DFT results

Compound & Symmetry & Case & Functional & Re magnetic moment at the saddle point [Bohr magnetons] & Defect relaxation volume in the saddle-point configuration [Å3] & d_min(Re-Si) at the TS [Å] & d_min(Re-Mo) at the TS [Å] \\
\hline
tetragonal MoSi2 (molybdenum disilicide) & I4/mmm & Re interstitial migration & r²SCAN & 0 & 31.6 & 2.16 & 2.37 \\